r2SCAN+U+rVV10 predicts that NiCdKCl₆ in C2, #5 has a m*_DOS (electrons) of 13 m_e, an effective conduction band density of states (300 K) of 1.2e+21 per cm³, a gap to the next-higher conduction band in the same spin channel of 1.79 eV, a valence-band hole effective mass of 18 m_e, a hole density-of-states effective mass of 16 m_e and a VB effective density of states at 300 K of 1.7e+21 per cm³.

r2SCAN+U gives RhNiTeO₆ in P4₂nm, #102 a total magnetic moment per atom of 0.33 μB/atom.

r2SCAN+rVV10 predicts that HfHTeCl in R3m has an ab-plane effective electron mass of 0.86 m_e and an electron effective mass along [001] of 0.58 m_e.

DFT (r2SCAN) predicts that Zn₄Ag₅Cu₂ in C2/m, #12 has a Fermi-level density of states of 0.26 per eV per atom.

DFT (r2SCAN) gives shandite Sn₂Co₃S₂ a dip position in the reflection spectrum of 670 nm and a R_min at the reflectivity dip of 42 %.

DFT (r2SCAN) predicts that TaRhSr₂O₆ in I4/m, #87 has a r2SCAN band gap without spin-orbit coupling of 1.56 eV.

DFT (r2SCAN) gives Hg2Zn2O2(SeO4)2·H2O in Pbcm an energy spacing of the two uppermost valence bands of 0.00 eV.

r2SCAN+rVV10 predicts that VNiSe₄ in P2/m, #10 has a ρλ product along the least favorable axis of 58.6 ×10⁻¹⁶ Ω m² and a spin polarization of the current of 10 %.

r2SCAN+rVV10 predicts that SrRbCsI₄ in I4mm, #107 has a mean net atomic charge of Cs from Bader analysis of 0.86 e, a mean net atomic charge of Rb from Bader analysis of 0.88 e, a mean net atomic charge of Sr from Bader analysis of 1.51 e and a mean net atomic charge of I from Bader analysis of -0.81 e.

r2SCAN+rVV10 shifted to the HSE06 gap gives C16H15NO2S in P-1 a direct absorption onset at α = 1 μm⁻¹ of 3.65 eV, a theoretical onset–gap separation (E_onset − E_gap) of 0.06 eV, a direct absorption onset at α = 10 μm⁻¹ of 3.65 eV, an α at 589 nm (direct transitions only) of 0.00 per μm and a limiting efficiency of a 0.5-micrometre-thick solar cell based on the direct absorption spectrum of 0.7 %.

DFT (r2SCAN) predicts that IrSe₂ in Pnma, #62 has an intraband plasma frequency of 2.19 eV, a r.m.s. Fermi speed of 3.83 ×10⁵ m/s, an interconnect figure of merit ρλ of 43.1 ×10⁻¹⁶ Ω m², an ω_p,min of 0.86 eV, a highest plasma frequency ω_p in any direction of 3.00 eV and a ρ_0λ along the best axis of 24.3 ×10⁻¹⁶ Ω m².

r2SCAN+rVV10 gives Tl2Tm2PaS6 in C2/m a closest Tm–S contact distance of 2.70 angstrom, a closest Pa–S contact distance of 2.73 angstrom and a closest Tl–S contact distance of 3.21 angstrom.

hybrid DFT (HSE06) gives matlockite-type BaClF a theoretical smallest valence-to-conduction band separation at the same k-point of 6.83 eV and a theoretical E_gap with SO coupling of 6.79 eV.

DFT (r2SCAN) predicts that Ti2CoGa3 in P63/mmc has an electron occupation of the 3d subshell per titanium atom of 2.9, a Ti 3d-band center vs. E_F (occupied states) of -1.53 eV, an electron occupation of the 3d subshell per cobalt atom of 7.9, a Co 3d-band center vs. E_F (occupied states) of -1.77 eV, an electron occupation of the 4s subshell per gallium atom of 1.0 and a Ga 4s-band center vs. E_F (occupied states) of -7.40 eV.

DFT (r2SCAN) gives HfZrSbAs in P63mc a hafnium 5d density of states at the Fermi energy per eV per hafnium atom of 0.40, a zirconium 4d density of states at the Fermi energy per eV per zirconium atom of 0.51, an antimony 5s density of states at the Fermi energy per eV per antimony atom of 0.005, an antimony 5p density of states at the Fermi energy per eV per antimony atom of 0.035, an arsenic 4s density of states at the Fermi energy per eV per arsenic atom of 0.001 and an arsenic 4p density of states at the Fermi energy per eV per arsenic atom of 0.023.

DFT (r2SCAN) predicts that Sc₂TlCsS₄ in P-6m2, #187 has a closest Sc–S contact distance of 2.62 angstrom, a closest Tl–S contact distance of 3.20 angstrom and a closest Cs–S contact distance of 3.42 angstrom.

r2SCAN+U gives CaGeVO₅ in C2/c, #15 (remark: elastically unstable) a stiffness coefficient c44 of 15.2 GPa, a stiffness coefficient c55 of 93.3 GPa, a stiffness coefficient c66 of 39.5 GPa, a stiffness coefficient c15 of 42.6 GPa, a stiffness coefficient c25 of 6.4 GPa and a stiffness coefficient c35 of -18.7 GPa.

r2SCAN+U+rVV10 predicts that Mg₄NiO₆H₂ in P-3m1, #164 has an ab-plane effective electron mass of 2.7 m_e.

r2SCAN+rVV10 predicts that NbBaRbS₄ in P2₁/m, #11 has a formation energy of -1.68 eV/atom.

r2SCAN+rVV10 predicts that RbEuBr3 in I4/mcm has a m*_DOS (electrons) of 0.23 m_e, an effective conduction band density of states (300 K) of 2.8e+18 per cm³, a gap to the next-higher conduction band in the same spin channel of 0.44 eV, an E_CBM(opposite spin) − E_CBM of 0.10 eV, a valence-band hole effective mass of 19 m_e and a hole density-of-states effective mass of 15 m_e.

DFT (r2SCAN) predicts that Pt₅Ce in P6/mmm, #191 has an interband contribution to ε_2 at 0.5 eV of 54, an interband contribution to ε_2 at 0.75 eV of 46, an interband contribution to ε_2 at 1 eV of 49, an interband contribution to ε_2 at 1.25 eV of 39, an interband contribution to ε_2 at 1.5 eV of 37 and an interband contribution to ε_2 at 2 eV of 26.

r2SCAN+rVV10 gives YNdI₆ in C2, #5 (remark: 4f levels left out) an energy above the hull (EAH) of 26 meV per atom, a ρ of 4.69 g/cm^3 and a formation energy per atom including spin-orbit coupling of -1.596 eV/atom.

r2SCAN+rVV10 gives InCuLa₂Se₄ in Cmcm, #63 a size of the Cu NMR quadrupolar coupling C_Q of 7.99 MHz, a highest zero-field quadrupole resonance frequency of the Cu nuclei of 4.51 MHz, an EFG V_zz (In) of 2.81 ×10²¹ V/m², a η_Q(In) of 0.31, a size of the In NMR quadrupolar coupling C_Q of 52.4 MHz and a highest zero-field quadrupole resonance frequency of the In nuclei of 8.67 MHz.

DFT (r2SCAN) predicts that V₃MgO₉ in C2/c, #15 has a mean net atomic charge of Mg from Bader analysis of 1.78 e, a mean net atomic charge of V from Bader analysis of 2.29 e and a mean net atomic charge of O from Bader analysis of -0.96 e.